First-principles data

Ga$_{2}$HfMgO$_{6}$ [R3]; SevenNet-0 (machine-learned potential); bulk modulus: 160 GPa
Ge$_{3}$Sc$_{2}$ [Immm]; PET-MAD-S 1.6 (machine-learned potential); bulk modulus: 84 GPa